Compound & Space group & Theory & Result \\
\hline
AgNO$_3$ & R3c, rhombohedral & the Bethe-Salpeter equation (on r2SCAN's bands) & binding energy of the lowest singlet exciton by the Bethe-Salpeter equation 1.501 eV; separation of the first bright exciton from the lowest singlet 474 meV; total oscillator strength of the first bright exciton 0.14 per nm³; best-polarised oscillator strength of the first bright exciton 0.2 per nm³; height of the lowest singlet exciton above the lowest triplet 326.3 meV \\
Na$_2$HSI & R3m, rhombohedral & the Bethe-Salpeter equation (on r2SCAN's bands) & binding energy of the lowest singlet exciton by the Bethe-Salpeter equation 0.845 eV; height of the first bright exciton above the lowest singlet 0.000 meV; total oscillator strength of the first bright exciton 0.13 per nm³; best-polarised oscillator strength of the first bright exciton 0.2 per nm³; height of the lowest singlet exciton above the lowest triplet 825.6 meV \\